r²SCAN gives Zn5Rh2Sr5 (space group C2/m) a Sr 4d partial density of states at the Fermi level per eV per Sr atom of 0.58, a Rh 4d partial density of states at the Fermi level per eV per Rh atom of 0.38 and a Zn 3d partial density of states at the Fermi level per eV per Zn atom of 0.007.

r²SCAN gives PtNi3 (space group P6_3/mmc) a Ni 3d partial density of states at the Fermi level per eV per Ni atom of 0.98 and a Pt 5d partial density of states at the Fermi level per eV per Pt atom of 0.35.

r²SCAN gives Au3Zr5 (space group P6_3/mcm) a Zr 4d partial density of states at the Fermi level per eV per Zr atom of 1.12 and an Au 5d partial density of states at the Fermi level per eV per Au atom of 0.16.

r²SCAN predicts that ZrVMo (space group Imma) has a Zr 4d partial density of states at the Fermi level per eV per Zr atom of 0.79, a V 3d partial density of states at the Fermi level per eV per V atom of 1.16 and a Mo 4d partial density of states at the Fermi level per eV per Mo atom of 0.42.